DFT results

Within DFT (LDA), t-phase ZrO2 (P42/nmc) with 6.25% Ag (cation-site basis) and 4.69% compensating O vacancies (O-site basis) (stress-free, one quasi-random Zr30Ag2O61 cell) (remark: the same calculation in r2SCAN+rVV10 missed its lab check) is found to have an energy referenced to the monoclinic P2_1/c phase of -5.7 meV per formula unit.